zirconium vanadium carbide (Zr4V2C3) (No. 157) by SevenNet-l3i5 (machine-learned potential) => lowest zone-center optical phonon frequency (negative if imaginary) 148.0 cm^-1
Ru2Ga3 intermetallic (No. 139), +0.75% [100] uniaxial strain by r2SCAN => lowest zone-center optical phonon frequency (negative if imaginary) 108.3 cm^-1
Hf2Ti2Ru (R-3m) by PBEsol => lowest zone-center optical phonon frequency (negative if imaginary) 118.8 cm^-1
pyrite-type PtN2, +1.5% [001] uniaxial strain by PBEsol => lowest zone-center optical phonon frequency (negative if imaginary) 176.2 cm^-1, mean electronic dielectric constant ε∞ 19.12, n_avg (long-wavelength limit, mean over directions) 4.372
BiAuOTe (No. 129), same cell size and shape as AgBiOTe by PBEsol => lowest zone-center optical phonon frequency (negative if imaginary) -32.71 cm^-1
rubidium sodium magnesium arsenide (RbNaMg2As2) (No. 99), same cell size and shape as KNaMg2As2 by r2SCAN+D4 => lowest zone-center optical phonon frequency (negative if imaginary) 86.72 cm^-1, mean electronic dielectric constant ε∞ 6.356, n_avg (long-wavelength limit, mean over directions) 2.521
In6PAs3Sb2 (P3m1) by PET-OMat-S (machine-learned potential) (remark: metallic, and in good metals electrons carry most of the heat; the lattice part leaves out scattering by electrons, so may be too high) => lowest zone-center optical phonon frequency (negative if imaginary) 19.53 cm^-1, average lattice thermal conductivity at room temperature 6.475 W/(m·K), κ_lat ⊥ c at room temperature 7.067 W/(m·K), κL along the c axis at room temperature 5.290 W/(m·K), orientation-averaged phonon thermal conductivity at room temperature for isotopically pure material 6.493 W/(m·K)
W2ZrS5Se (No. 8), pressurized to 1.5 GPa by r2SCAN+rVV10 => lowest zone-center optical phonon frequency (negative if imaginary) 57.67 cm^-1